Task: estimate the r2SCAN result for Ga4B3Sb7 [R3m] (remark: doubtful; metallic, and in good metals electrons carry most of the heat; the lattice part leaves out scattering by electrons, so may be too high).
Answer: mean lattice thermal conductivity at 300 K 24.98 W/(m K), lattice thermal conductivity across the c axis at 300 K 27.85 W/(m K) and mean lattice thermal conductivity at 300 K with a single isotope of each element 25.95 W/(m K)